Relaxed structures from a DFT study of the reaction SiH2I2* → SiH2I* + I* on Si-terminated PtSi(011) (axes b < a < c) precovered with 5.1 F per nm²

They can include metastable forms and reference structures, such as a clean host or a free molecule. Learned potentials proposed many of the starting structures, and made any amorphous part.

A slab (F8Pt48Si48), relaxed in rev-vdW-DF2 with the first 48 atoms held:
104
Lattice="13.2958 0 0 -5.9615 11.8844 0 0 0 25" pbc="T T F"
Si 6.135 1.099 6
Si 12.101 1.52 6
Si 1.321 4.07 6
Si 7.286 4.491 6
Si -3.494 7.041 6
Si 2.472 7.462 6
Si 4.988 10.012 6
Si -2.342 10.433 6
Pt 3.877 0.831 6.859
Pt 8.06 2.352 6.859
Pt -0.938 3.802 6.859
Pt 3.245 5.323 6.859
Pt 7.544 6.773 6.859
Pt -1.569 8.294 6.859
Pt 2.729 9.744 6.859
Pt 6.912 11.265 6.859
Pt 10.164 0.376 7.21
Pt 1.167 1.826 7.21
Pt 5.35 3.347 7.21
Pt 9.648 4.797 7.21
Pt 0.535 6.318 7.21
Pt 4.834 7.768 7.21
Pt -4.279 9.289 7.21
Pt 0.019 10.739 7.21
Si 7.906 0.108 8.069
Si 10.422 2.658 8.069
Si 3.091 3.079 8.069
Si 5.607 5.629 8.069
Si -1.723 6.051 8.069
Si 0.793 8.601 8.069
Si 6.758 9.022 8.069
Si -4.021 11.572 8.069
Si 4.608 0.151 9.099
Si 7.124 2.701 9.099
Si -0.206 3.122 9.099
Si 2.31 5.672 9.099
Si 8.275 6.093 9.099
Si -2.505 8.643 9.099
Si 3.461 9.065 9.099
Si 5.977 11.615 9.099
Pt 0.567 0.984 9.958
Pt 4.866 2.433 9.958
Pt 9.049 3.955 9.958
Pt 0.051 5.405 9.958
Pt 4.234 6.926 9.958
Pt 8.533 8.376 9.958
Pt -0.58 9.897 9.958
Pt 3.719 11.347 9.958
Pt 6.948 0.467 10.224
Pt -2.695 6.403 10.242
Pt 11.172 1.961 10.269
Pt 2.127 3.423 10.257
Pt 6.363 4.927 10.272
Pt 1.542 7.92 10.322
Pt 5.788 9.382 10.271
Pt -3.253 10.864 10.254
Si 2.86 1.279 11.104
Si 8.929 1.637 11.077
Si -1.968 4.269 11.08
Si 4.123 4.599 11.085
Si 6.518 7.238 11.078
Si -0.732 7.651 11.092
Si 7.798 10.558 11.064
Si 1.653 10.224 11.157
Si 3.206 7.148 12.249
Si -0.491 1.199 12.281
Si 5.499 1.653 12.284
Si 8.011 4.181 12.28
Si 0.7 4.56 12.274
Si 9.174 7.551 12.278
Si 4.339 10.516 12.296
Si -1.505 10.082 12.489
Pt 1.511 2.375 13.029
Pt 9.998 5.328 13.048
Pt 0.837 6.864 13.019
Pt -3.951 9.876 13.049
Pt 0.409 11.405 12.968
Pt 10.464 0.932 13.076
Pt 5.687 3.939 13.117
Pt -1.889 7.814 13.111
Pt 5.193 8.31 13.059
Pt 6.663 10.797 13.141
Pt 3.559 0.403 13.21
Pt 7.833 1.93 13.158
Pt -1.258 3.381 13.167
Pt 3.01 4.849 13.157
Pt 7.228 6.359 13.168
Pt 2.421 9.337 13.246
Si 1.284 0.133 14.075
Si 3.789 2.674 14.115
Si 9.777 3.108 14.103
Si -1.065 5.726 14.064
Si 4.962 6.092 14.102
Si 7.456 8.659 14.086
Si 2.554 11.613 14.128
Si 1.245 8.208 14.975
F -0.854 5.573 15.65
F 1.037 0.267 15.654
F 9.523 3.249 15.679
F 4.726 6.194 15.683
F 7.679 8.506 15.666
F 0.007 8.874 15.733
F 2.741 11.598 15.724
F 2.03 7.435 16.127
